Formula  Space group  Case  Method  Calculated direct band gap [eV]
Sr2ZnMoO6  Fm-3m  under an applied pressure of 7.5 GPa  AM05  2.322